According to DFT (r2SCAN), Hg3Ga2S6 (space group P21, monoclinic) has a binding energy of a hydrogen-like donor of 14.2 meV, an orbital radius of a hydrogen-like donor of 34.9 Å and a static permittivity that screens a point charge of 14.6.
According to r2SCAN+rVV10, BaAgC4 (space group P6/mmm, hexagonal) has a volume of 16.8 Å³ per atom.
At the the study of adsorption in BEEF-vdW (on RPBE's structures) level, the (201) surface of Th2Co2In (space group P4/mbm, tetragonal) shows a spread of the adsorption energy of N over BEEF-vdW's ensemble of 0.36 eV.
At the DFT (r2SCAN) level, Y4ZrSi3 (space group I4/mcm, tetragonal) shows a bulk modulus of 78 GPa.
At the DFT (r2SCAN) level, SrTi3Sb4 (space group Fmmm) shows a mean energy of a set of vacancies of 1.55 eV.
At the DFT (r2SCAN) level, LaAl47Si16 (space group I4/mmm, tetragonal) shows a magnetic moment of 0.00 μB per atom.
At the DFT (r2SCAN) level, the (203) surface of NaAgGa2O4 (space group P21) (remark: may be polar) shows a surface energy of 1.07 J/m².
According to DFT (r2SCAN), the (11-20) surface of BaPt5 (space group P6/mmm, hexagonal) has a surface energy of 1.50 J/m².